{"formula": "Ho₆Co₂Ga", "sg": "Immm", "xc": "r2SCAN", "Neel point ignoring 4f magnetism [K]": 65, "mean-field transition temperature T_MF without 4f moments [K]": 288, "Weiss constant θ without 4f-electron moments [K]": 255}
{"formula": "MnPd₂F₈", "sg": "C2/c", "xc": "HSE06", "calculated smallest valence-to-conduction band separation at the same k-point [eV]": 2.24}
{"formula": "TlInGeCl₆", "sg": "P312", "xc": "r²SCAN+rVV10", "calculated bandgap energy [eV]": 2.95}
{"formula": "Ti2VO5", "sg": "C2/c", "xc": "HSE06", "max abs(m) in V atomic spheres [Bohr magnetons]": 2.05}
{"formula": "CsRb₂IrH₆", "sg": "Fm3̄m", "xc": "r2SCAN", "average volume per atom [Å^3/atom]": 17.4}
{"formula": "KLi₂SnF₈", "sg": "P1̄", "xc": "r2SCAN", "total magnetic moment per atom [μ_B/atom]": 0.08}
{"formula": "La₂TiIr₃Ge₄", "sg": "P4̄m2", "xc": "r2SCAN", "minimum Ir–Ge interatomic distance [Å]": 2.49, "minimum Ti–Ge interatomic distance [Å]": 2.60, "minimum La–Ge interatomic distance [Å]": 3.26}
{"formula": "KPbRhO₄", "sg": "Imma", "xc": "r2SCAN", "energy spacing of the two uppermost valence bands [eV]": 0.00}
{"formula": "Ba₃PdGa₃", "sg": "Cmcm", "xc": "r2SCAN", "450 nm reflectance [%]": 46, "550 nm reflectance [%]": 50, "633 nm reflectance [%]": 47, "650 nm reflectance [%]": 47}
{"formula": "Mg₂CuAl₃", "sg": "P6₃/mmc", "xc": "r2SCAN", "ε_2^inter(3 eV)": 12, "ε_2^inter(5 eV)": 3.1}
{"formula": "Ni9GaAl2", "sg": "P4/mmm", "xc": "r2SCAN", "Al atomic magnetic moment μ(Al) [Bohr magnetons]": -0.03}
{"formula": "Ca2Pt4Ga3Sn", "sg": "P-4m2", "xc": "r2SCAN", "G-modulus [GPa]": 30.0, "elastic modulus (E) [GPa]": 82.8, "Poisson coefficient": 0.38, "volumetric mass density [g/cm³]": 10.2, "bulk modulus [GPa]": 113, "universal anisotropy index (5G_V/G_R + K_V/K_R − 6)": 0.63}